First-principles data

* Y<sub>4</sub>Te<sub>3</sub>Se<sub>4</sub> in C2/m, monoclinic: PBEsol formation energy -1.58 eV/atom
* NbTaAl<sub>2</sub> in Cmmm, orthorhombic: SCAN formation energy -0.31 eV/atom
* LiNbO3-type ZnGeO<sub>3</sub> in R3c, rhombohedral: mBEEF formation energy -1.68 eV/atom
* L10 PtPd in P4/mmm: rev-vdW-DF2 formation energy -0.03 eV/atom
* TaNbPt<sub>2</sub>Au<sub>8</sub> in C2/m, monoclinic: HSE06 formation energy -0.08 eV/atom
* TiAuZnIn in F-43m, cubic: PBEsol formation energy -0.16 eV/atom
* Sr<sub>3</sub>SSe<sub>2</sub> in P-3m1, trigonal: MACE-MPA-0+D3(BJ) (machine-learned potential) formation energy -2.20 eV/atom
* Cu<sub>2</sub>AgAlS<sub>4</sub> in I-42m, tetragonal: PET-OMAD-S (machine-learned potential) formation energy -0.45 eV/atom
* Lu2PtAl3 in R-3m: MACE-MPA-0 (machine-learned potential) formation energy -0.81 eV/atom
* Zr<sub>3</sub>CN in R-3, rhombohedral: BLYP (remark: doubtful: it includes the strain energy of another functional's geometry) formation energy -1.04 eV/atom
* Al<sub>4</sub>PAs<sub>3</sub> in R3m, rhombohedral: PET-OMAD-S (machine-learned potential) formation energy -0.46 eV/atom
* CdInPSe in R3m, rhombohedral: PBEsol+D3 (remark: doubtful: it includes the strain energy of another functional's geometry) formation energy -0.38 eV/atom
* Pt2ZnAl in P4/mmm: PBEsol formation energy -0.79 eV/atom
* PdTeSe<sub>4</sub> in P2/m, monoclinic: PBEsol formation energy -0.17 eV/atom
* La<sub>2</sub>Au<sub>3</sub>Sb in Pmm2, orthorhombic: PBEsol formation energy -0.85 eV/atom
* Cd<sub>3</sub>Mg<sub>2</sub>Te<sub>5</sub> in Imm2, orthorhombic: r²SCAN formation energy -0.76 eV/atom